Simulation summary

With GGA-PBEsol, we obtain for RbKAuAs (P21/m) a volume of 30.3 Å³ per atom.
With TASK, we obtain for BaHgAsH (P4/nmm) an electronic density of states near the Fermi level (within about 0.2 eV) of 0.134 states/eV per atom.
Calculations on Zn5Hg3S8 (P3m1) (on the lattice of Cd5Hg3S8) with r²SCAN yield a lowest ω_opt(Γ) (< 0 if imaginary) of 20.51 1/cm.
Calculations on Ir3Zn (P4/mmm) with HSE yield an electronic density of states near the Fermi level (within about 0.2 eV) of 0.513 states/eV per atom, an average vF of 6.472 10⁵ m/s, a G_Hill of 146.4 GPa, a modulus of elasticity (Hill average) of 374.0 GPa, a single-crystal elastic constant C11 of 569.4 GPa and a single-crystal elastic constant C12 of 118.9 GPa.
With PET-OMAD-S (machine-learned potential), we obtain for CsInS2 (I4/mcm) a volume of 29.2 Å³ per atom.
Calculations on SrSiAs2 (I-42d) with mBEEF yield an average electron effective mass of 0.41 m0.
With r2SCAN-L, we obtain for LiCu6Ge (P-6m2) (remark: doubtful: it includes the strain energy of another functional's geometry) an E_f of -0.01 eV per atom.
Calculations on Li2InAlSe2S2 (C2) with GGA-PBEsol yield an orientationally averaged electronic relative permittivity εr,∞ of 5.235 and a zero-frequency electronic refractive index (directional average) of 2.288.
With PBEsol+DMFT, we obtain for FeIr2Rh (I-4m2) (at a pressure of 4 GPa) a largest long-lived d-shell local moment in the paramagnetic state of 1.788 μ_B, a max. d-shell μ_inst of 2.409 μ_B and a m*/m_band of 2.507.
Calculations on Ni5Tl (Cmmm) with r²SCAN yield a total magnetic moment per atom of 0.43 Bohr magnetons per atom.
Calculations on CaRu2Ge2 (I4/mmm) with LDA yield an E_f of -0.53 eV per atom.
With r²SCAN, we obtain for TaTiGe (P-62m) (fixed ZrTiGe cell) a mean nearest-neighbor separation of 2.698 angstrom and an avg. NN distance at the Ta site (11 neighbors) of 3.003 angstrom.